DFT results

* Pb3HgSTe3 (P3m1): LDA (remark: doubtful) D(E) averaged from about 0.2 eV below to about 0.2 eV above EF 0.199 states/eV per atom
* RuSi2 (Fm-3m), fixed CoSi2 cell: PBEsol D(E) averaged from about 0.2 eV below to about 0.2 eV above EF 0.588 states/eV per atom, mean Fermi velocity ⟨vF⟩ 6.463 10⁵ m/s
* C49 titanium disilicide, ε_[010] = -3%, uniaxial: SCAN D(E) averaged from about 0.2 eV below to about 0.2 eV above EF 0.252 states/eV per atom
* Li2PbGa (P4/mmm): SCAN (remark: doubtful: the k-mesh, or the interpolation on it, may be too coarse) D(E) averaged from about 0.2 eV below to about 0.2 eV above EF 0.267 states/eV per atom, mean Fermi velocity ⟨vF⟩ 10.36 10⁵ m/s
* ZnAgMg2 (Fm-3m): RPBE D(E) averaged from about 0.2 eV below to about 0.2 eV above EF 0.283 states/eV per atom, mean Fermi velocity ⟨vF⟩ 12.44 10⁵ m/s
* AlCuCoHf (Pmm2), fixed TiCoCuAl cell: SCAN D(E) averaged from about 0.2 eV below to about 0.2 eV above EF 0.551 states/eV per atom, mean Fermi velocity ⟨vF⟩ 4.405 10⁵ m/s
* Cr3Si-type AlMo3, (001) plane strained biaxially by +2.4%: PBEsol D(E) averaged from about 0.2 eV below to about 0.2 eV above EF 0.458 states/eV per atom, strain energy per atom 25.36 meV per atom, average in-plane stress (tensile positive) 11.02 GPa
* Ge2Si3C3Sn2 (R3m), (0001) plane strained biaxially by -1%: PBEsol (remark: doubtful: the k-mesh, or the interpolation on it, may be too coarse) D(E) averaged from about 0.2 eV below to about 0.2 eV above EF 0.092 states/eV per atom